[RPBE-D3//r²SCAN+rVV10] H2O adsorbed on α-cristobalite SiO2(101) with 4.9 Cl per nm², coverage 0.61 per nm², intact (remark: not checked against measurements): adsorption energy (negative if bound) = -0.15 eV
[ωB97M-V//r²SCAN+rVV10] SiMe3(OH) adsorbed on amorphous HfO2 with 6.7 OH per nm², molecularly adsorbed at 0.84 per nm² (remark: not checked against measurements; one small patch, and a learned potential made the glass): adsorption energy (negative if bound) = -1.35 eV
[rev-vdW-DF2//r²SCAN+rVV10] HNMe2 adsorbed on Si(111), with one Cl on each top Si atom, molecularly adsorbed at 0.87 per nm² (remark: not checked against measurements): adsorption energy (negative if bound) = -0.24 eV
[ωB97M-V//r²SCAN+rVV10] N,N'-dimethyl-2,4-pentanediimine (enamine) adsorbed on hydroxylated α-Al2O3(0001), with 15.3 bridging OH per nm², molecularly adsorbed at 0.73 per nm² (remark: not checked against measurements): adsorption energy (negative if bound) = -1.11 eV